Calculated properties

- TiN(100) (clean surface), trimethylindium adsorbed on a full inhibitor layer of aniline (bound by aniline → C6H6N* + ½ H2; 4.5 per nm²), A = 1.78 nm² per cell: transition-state theory on rev-vdW-DF2//r2SCAN+rVV10 (remark: not checked against measurements; with estimated vibrations) log10 of the rate constant of molecular desorption in s⁻¹ (150 °C) 12.4
- aminated monoclinic HfO2(001) surface with 3.8 NH2 and 3.8 OH groups per nm² (all in bridging sites), reaction Ru(tmm)(CO)3 → Ru(tmm)(CO)2* + CO (Ru(tmm)(CO)3 = tricarbonyl(trimethylenemethane)ruthenium), A = 1.06 nm² per cell: r2SCAN+rVV10 (remark: the slab has a lower form) length of the new Ru-O bond in the product 2.35 Å
- amorphous SiO2 surface with an OH density of 4.1 nm⁻², reaction O-H* + Ir(acac)3 → O-Ir(acac)2* + Hacac (Ir(acac)3 = tris(acetylacetonato)iridium) at a full inhibitor layer of (dimethylamino)trimethylsilane (bound by SiMe3(NMe2) + H* → SiC3H9* + C2H7N; 2.8 per nm²), less one molecule per cell,, at a gas pressure of 10 Pa, in a 1.45 nm² simulation cell: transition-state theory on r2SCAN+rVV10 (remark: not checked against measurements; one patch of a glass that a learned potential made; the slab has a lower form; with estimated vibrations) log10 of the prefactor of desorption of the gaseous product in s⁻¹ (250 °C) 19.3, log10 of the rate constant of desorption of the gaseous product in s⁻¹ (250 °C) 10.3